## Sr2Ag2SeTeF2 (space group P4mm)
DFT (PBEsol) results
hole effective mass mh* harmonically averaged over directions: 0.443 mₑ
Hill shear modulus: 26.45 GPa
Hill-averaged Young's modulus: 68.70 GPa
elastic stiffness constant C11: 105.1 GPa
elastic stiffness constant C12: 33.87 GPa

## SrBi2O4 (space group C2/m), -0.75% biaxial strain in the (100) plane
rVV10 results
average volume per atom: 18.3 A^3/atom

## CsAt (space group Pm-3m)
hybrid DFT (HSE06) results
average volume per atom: 53.3 A^3/atom

## tetragonal Cs3RbTe2 (space group P-4m2, tetragonal)
hybrid DFT (HSE06) results
compression modulus: 11 GPa